{"compound": "ZrTiPt2Si2", "space_group": "R3m, #160", "method": "r2SCAN meta-GGA", "stiffness matrix element C13 [GPa]": 115.0, "stiffness matrix element C33 [GPa]": 283.9, "stiffness matrix element C44 [GPa]": 65.04, "Poisson's ratio (Hill)": 0.315, "polycrystalline longitudinal elastic wave velocity vl [km s⁻¹]": 5.456, "transverse acoustic velocity vT in polycrystalline form [km s⁻¹]": 2.835}
{"compound": "Fe3GaC2", "space_group": "P6_3/mmc, #194", "method": "DFT (PBEsol)", "stiffness matrix element C13 [GPa]": 153.9, "stiffness matrix element C33 [GPa]": 307.6, "stiffness matrix element C44 [GPa]": 80.35, "largest local magnetic moment (spin contribution) [μB]": 1.420, "Poisson's ratio (Hill)": 0.334, "polycrystalline longitudinal elastic wave velocity vl [km s⁻¹]": 6.542}
{"compound": "Co4PtNi", "space_group": "P-6m2", "method": "r2SCAN meta-GGA", "stiffness matrix element C13 [GPa]": 128.5, "stiffness matrix element C33 [GPa]": 397.4, "stiffness matrix element C44 [GPa]": 89.79, "largest local magnetic moment (spin contribution) [μB]": 2.003, "Poisson's ratio (Hill)": 0.289, "polycrystalline longitudinal elastic wave velocity vl [km s⁻¹]": 5.699}
{"compound": "SrSnHf2O6", "space_group": "R3, #146", "method": "DFT (PBEsol)", "stiffness matrix element C13 [GPa]": 55.81, "stiffness matrix element C33 [GPa]": 64.63, "stiffness matrix element C44 [GPa]": 34.51, "Poisson's ratio (Hill)": 0.307, "polycrystalline longitudinal elastic wave velocity vl [km s⁻¹]": 4.232, "transverse acoustic velocity vT in polycrystalline form [km s⁻¹]": 2.233}
{"compound": "BaLaPSe", "space_group": "R3m, #160", "method": "DFT (PBEsol)", "stiffness matrix element C13 [GPa]": 39.27, "stiffness matrix element C33 [GPa]": 88.63, "stiffness matrix element C44 [GPa]": 40.69, "Poisson's ratio (Hill)": 0.259, "polycrystalline longitudinal elastic wave velocity vl [km s⁻¹]": 4.329, "transverse acoustic velocity vT in polycrystalline form [km s⁻¹]": 2.470}
{"compound": "BaP2HfO6", "space_group": "R-3, #148", "method": "r2SCAN meta-GGA", "stiffness matrix element C13 [GPa]": 49.65, "stiffness matrix element C33 [GPa]": 91.65, "stiffness matrix element C44 [GPa]": 41.71, "Poisson's ratio (Hill)": 0.247, "polycrystalline longitudinal elastic wave velocity vl [km s⁻¹]": 4.811, "transverse acoustic velocity vT in polycrystalline form [km s⁻¹]": 2.787}
{"compound": "Pd2AuSn", "space_group": "P4/mmm, #123", "method": "HSE06 hybrid DFT", "remark": "doubtful: it relaxed to a cell whose proportions differ from the given one's by over 8%", "stiffness matrix element C13 [GPa]": 150.4, "stiffness matrix element C33 [GPa]": 169.9, "stiffness matrix element C44 [GPa]": 68.38, "Poisson's ratio (Hill)": 0.411, "polycrystalline longitudinal elastic wave velocity vl [km s⁻¹]": 3.767, "transverse acoustic velocity vT in polycrystalline form [km s⁻¹]": 1.462}
{"compound": "Sc5MnPd4", "space_group": "P4/mmm", "method": "r2SCAN meta-GGA", "stiffness matrix element C13 [GPa]": 78.17, "stiffness matrix element C33 [GPa]": 141.9, "stiffness matrix element C44 [GPa]": 43.12, "largest local magnetic moment (spin contribution) [μB]": 3.882, "Poisson's ratio (Hill)": 0.319, "polycrystalline longitudinal elastic wave velocity vl [km s⁻¹]": 4.929}
{"compound": "Fr2NaLiS2", "space_group": "P-4m2, #115", "method": "DFT (PBEsol)", "stiffness matrix element C13 [GPa]": 17.67, "stiffness matrix element C33 [GPa]": 27.44, "stiffness matrix element C44 [GPa]": 12.65, "Poisson's ratio (Hill)": 0.274, "polycrystalline longitudinal elastic wave velocity vl [km s⁻¹]": 2.729, "transverse acoustic velocity vT in polycrystalline form [km s⁻¹]": 1.521}
{"compound": "TaAu3", "space_group": "I4/mmm", "method": "r2SCAN meta-GGA", "stiffness matrix element C13 [GPa]": 187.6, "stiffness matrix element C33 [GPa]": 230.6, "stiffness matrix element C44 [GPa]": 97.60, "Poisson's ratio (Hill)": 0.380, "polycrystalline longitudinal elastic wave velocity vl [km s⁻¹]": 3.801, "transverse acoustic velocity vT in polycrystalline form [km s⁻¹]": 1.673}
{"compound": "kotulskite (PdTe)", "method": "r2SCAN meta-GGA", "stiffness matrix element C13 [GPa]": 77.94, "stiffness matrix element C33 [GPa]": 149.8, "stiffness matrix element C44 [GPa]": 16.45, "Poisson's ratio (Hill)": 0.412, "polycrystalline longitudinal elastic wave velocity vl [km s⁻¹]": 3.834, "transverse acoustic velocity vT in polycrystalline form [km s⁻¹]": 1.482}
{"compound": "NiCo6Ge", "space_group": "P-6m2, #187", "method": "r2SCAN meta-GGA", "stiffness matrix element C13 [GPa]": 107.5, "stiffness matrix element C33 [GPa]": 373.9, "stiffness matrix element C44 [GPa]": 77.09, "largest local magnetic moment (spin contribution) [μB]": 1.857, "μ_orb of the most magnetic element [μB]": 0.077, "Poisson's ratio (Hill)": 0.386}
{"compound": "Sc5Co4Ge", "space_group": "P4/mmm, #123", "method": "r2SCAN meta-GGA", "stiffness matrix element C13 [GPa]": 61.93, "stiffness matrix element C33 [GPa]": 167.9, "stiffness matrix element C44 [GPa]": 61.62, "largest local magnetic moment (spin contribution) [μB]": 1.317, "μ_orb of the most magnetic element [μB]": 0.045, "Poisson's ratio (Hill)": 0.245}
{"compound": "Be2Hg2ZnTe5", "space_group": "I-4m2, #119", "method": "DFT (PBEsol)", "stiffness matrix element C13 [GPa]": 40.72, "stiffness matrix element C33 [GPa]": 73.91, "stiffness matrix element C44 [GPa]": 27.94, "Poisson's ratio (Hill)": 0.308, "polycrystalline longitudinal elastic wave velocity vl [km s⁻¹]": 3.457, "transverse acoustic velocity vT in polycrystalline form [km s⁻¹]": 1.822}
{"compound": "SrPb2Te3", "space_group": "P-3m1, #164", "method": "r2SCAN meta-GGA", "stiffness matrix element C13 [GPa]": 30.04, "stiffness matrix element C33 [GPa]": 60.10, "stiffness matrix element C44 [GPa]": 35.77, "Poisson's ratio (Hill)": 0.251, "polycrystalline longitudinal elastic wave velocity vl [km s⁻¹]": 3.230, "transverse acoustic velocity vT in polycrystalline form [km s⁻¹]": 1.862}
{"compound": "CsRbRuCl4Br2", "space_group": "I-4m2, #119", "method": "DFT (PBEsol)", "stiffness matrix element C13 [GPa]": 9.41, "stiffness matrix element C33 [GPa]": 17.15, "stiffness matrix element C44 [GPa]": 7.94, "largest local magnetic moment (spin contribution) [μB]": 1.303, "Poisson's ratio (Hill)": 0.281, "polycrystalline longitudinal elastic wave velocity vl [km s⁻¹]": 2.327}
{"compound": "AgAl2AsSe2", "space_group": "I-4m2, #119", "method": "r2SCAN meta-GGA", "stiffness matrix element C13 [GPa]": 51.50, "stiffness matrix element C33 [GPa]": 91.14, "stiffness matrix element C44 [GPa]": 24.07, "Poisson's ratio (Hill)": 0.336, "polycrystalline longitudinal elastic wave velocity vl [km s⁻¹]": 4.591, "transverse acoustic velocity vT in polycrystalline form [km s⁻¹]": 2.281}
{"compound": "Y2SiSe", "space_group": "R-3m, #166", "method": "DFT (PBEsol)", "stiffness matrix element C13 [GPa]": 52.72, "stiffness matrix element C33 [GPa]": 120.9, "stiffness matrix element C44 [GPa]": 64.88, "Poisson's ratio (Hill)": 0.259, "polycrystalline longitudinal elastic wave velocity vl [km s⁻¹]": 5.091, "transverse acoustic velocity vT in polycrystalline form [km s⁻¹]": 2.902}
{"compound": "CrNiCo4Al2", "space_group": "R-3m, #166", "method": "DFT (PBEsol)", "stiffness matrix element C13 [GPa]": 98.24, "stiffness matrix element C33 [GPa]": 423.1, "stiffness matrix element C44 [GPa]": 68.79, "largest local magnetic moment (spin contribution) [μB]": 1.355, "Poisson's ratio (Hill)": 0.337, "polycrystalline longitudinal elastic wave velocity vl [km s⁻¹]": 6.400}
{"compound": "MgScAlTe4", "space_group": "I-4, #82", "method": "DFT (PBEsol)", "stiffness matrix element C13 [GPa]": 19.16, "stiffness matrix element C33 [GPa]": 28.26, "stiffness matrix element C44 [GPa]": 12.18, "Poisson's ratio (Hill)": 0.325, "polycrystalline longitudinal elastic wave velocity vl [km s⁻¹]": 2.934, "transverse acoustic velocity vT in polycrystalline form [km s⁻¹]": 1.495}
{"compound": "CaB2Se4", "space_group": "I4/m", "method": "DFT (PBEsol)", "stiffness matrix element C13 [GPa]": 3.94, "stiffness matrix element C33 [GPa]": 111.5, "stiffness matrix element C44 [GPa]": 3.43, "Poisson's ratio (Hill)": 0.311}
{"compound": "La2InTe", "space_group": "R-3m, #166", "method": "DFT (PBEsol)", "stiffness matrix element C13 [GPa]": 47.18, "stiffness matrix element C33 [GPa]": 74.89, "stiffness matrix element C44 [GPa]": 45.24, "Poisson's ratio (Hill)": 0.323, "polycrystalline longitudinal elastic wave velocity vl [km s⁻¹]": 3.509, "transverse acoustic velocity vT in polycrystalline form [km s⁻¹]": 1.794}
{"compound": "Cs2K2HgSb2", "space_group": "R-3m, #166", "method": "r2SCAN meta-GGA", "stiffness matrix element C13 [GPa]": 6.87, "stiffness matrix element C33 [GPa]": 30.73, "stiffness matrix element C44 [GPa]": 1.34, "Poisson's ratio (Hill)": 0.357, "polycrystalline longitudinal elastic wave velocity vl [km s⁻¹]": 2.116, "transverse acoustic velocity vT in polycrystalline form [km s⁻¹]": 0.997}
{"compound": "CaBeAsH", "space_group": "P3m1, #156", "system": "on the lattice of CaBePH", "method": "DFT (PBEsol)", "stiffness matrix element C13 [GPa]": 43.10, "stiffness matrix element C33 [GPa]": 119.3, "stiffness matrix element C44 [GPa]": 68.88, "Poisson's ratio (Hill)": 0.202, "polycrystalline longitudinal elastic wave velocity vl [km s⁻¹]": 6.737, "transverse acoustic velocity vT in polycrystalline form [km s⁻¹]": 4.117}
{"compound": "RbMg4PAs2", "space_group": "P4/mmm, #123", "method": "DFT (PBEsol)", "stiffness matrix element C13 [GPa]": 9.38, "stiffness matrix element C33 [GPa]": 42.10, "stiffness matrix element C44 [GPa]": 7.35, "Poisson's ratio (Hill)": 0.254, "polycrystalline longitudinal elastic wave velocity vl [km s⁻¹]": 4.154, "transverse acoustic velocity vT in polycrystalline form [km s⁻¹]": 2.387}
{"compound": "La2VAlO6", "space_group": "P4/mmm, #123", "method": "DFT (PBEsol)", "stiffness matrix element C13 [GPa]": 130.9, "stiffness matrix element C33 [GPa]": 374.9, "stiffness matrix element C44 [GPa]": 103.5, "largest local magnetic moment (spin contribution) [μB]": 1.379, "Poisson's ratio (Hill)": 0.271, "polycrystalline longitudinal elastic wave velocity vl [km s⁻¹]": 7.257}
{"compound": "Fe5Co2Sn", "space_group": "I4/mmm, #139", "method": "DFT (PBEsol)", "stiffness matrix element C13 [GPa]": 174.7, "stiffness matrix element C33 [GPa]": 196.9, "stiffness matrix element C44 [GPa]": 126.3, "largest local magnetic moment (spin contribution) [μB]": 2.459, "Poisson's ratio (Hill)": 0.350, "polycrystalline longitudinal elastic wave velocity vl [km s⁻¹]": 5.439}
{"compound": "MnTiSb2", "space_group": "P-3m1", "system": "on the lattice of MnHfSb2", "method": "HSE06 hybrid DFT", "stiffness matrix element C13 [GPa]": 28.12, "stiffness matrix element C33 [GPa]": 82.01, "stiffness matrix element C44 [GPa]": 43.29, "largest local magnetic moment (spin contribution) [μB]": 4.496, "Poisson's ratio (Hill)": 0.209, "polycrystalline longitudinal elastic wave velocity vl [km s⁻¹]": 3.952}
{"compound": "CsRbLa2O4", "space_group": "P-6m2, #187", "method": "DFT (PBEsol)", "stiffness matrix element C13 [GPa]": 32.27, "stiffness matrix element C33 [GPa]": 105.7, "stiffness matrix element C44 [GPa]": 17.32, "median optical transition energy [eV]": 8.252, "Poisson's ratio (Hill)": 0.305, "polycrystalline longitudinal elastic wave velocity vl [km s⁻¹]": 4.415}
{"compound": "CTi2", "space_group": "P-3m1, #164", "method": "DFT (PBEsol)", "stiffness matrix element C13 [GPa]": 48.79, "stiffness matrix element C33 [GPa]": 261.5, "stiffness matrix element C44 [GPa]": 25.87, "Poisson's ratio (Hill)": 0.300}
{"compound": "KBe4As3", "space_group": "P4/mmm, #123", "method": "DFT (PBEsol)", "stiffness matrix element C13 [GPa]": 20.25, "stiffness matrix element C33 [GPa]": 71.76, "stiffness matrix element C44 [GPa]": 21.72, "Poisson's ratio (Hill)": 0.240, "polycrystalline longitudinal elastic wave velocity vl [km s⁻¹]": 4.930, "transverse acoustic velocity vT in polycrystalline form [km s⁻¹]": 2.883}
{"compound": "CsAg2TlSe2", "space_group": "P-3m1, #164", "method": "r2SCAN meta-GGA", "stiffness matrix element C13 [GPa]": 20.21, "stiffness matrix element C33 [GPa]": 37.98, "stiffness matrix element C44 [GPa]": 14.58, "Poisson's ratio (Hill)": 0.304, "polycrystalline longitudinal elastic wave velocity vl [km s⁻¹]": 2.871, "transverse acoustic velocity vT in polycrystalline form [km s⁻¹]": 1.524}